First-principles data

According to r2SCAN meta-GGA, a platinum dopant on a palladium site (PtPd) in trigonal Pd<sub>6</sub>S [#163] (1 in every 36 substituted) has a lattice constant a of 5.088 Å, a lattice constant c of 9.576 Å, a mean distance from the doped site to its nearest neighbour of 2.228 Å and a change in volume per atom of 0.048 %.
According to r2SCAN meta-GGA, a phosphorus dopant on a sulfur site (PS) (next to 1 Mo and 2 Nb) in a sheet of MoNbS<sub>2</sub>Se<sub>2</sub> (1 in every 12 substituted) has a lattice constant a of 3.354 Å, a lattice constant b of 5.810 Å, a height between the outermost atoms of 3.286 Å, a mean distance from the doped site to its 3 nearest neighbours of 2.404 Å and a change in area per atom of 0.260 %.
At the r2SCAN meta-GGA level, Zr substituting for La (8-fold site) in LaTaN2O [Pmc21] (1 in 8) shows a lattice constant a of 8.138 Å, a lattice constant b of 5.674 Å, a lattice constant c of 5.659 Å, a mean distance from the doped site to its 8 nearest neighbours of 2.520 Å and a change in volume per atom of -1.970 %.
According to r2SCAN meta-GGA, a tantalum dopant on a scandium site (TaSc) in cubic LaNi<sub>4</sub>Sc [#216] (1 in every 4 substituted) has a lattice constant a of 7.073 Å, a mean distance from the doped site to its 16 nearest neighbours of 2.931 Å and a change in volume per atom of -0.716 %.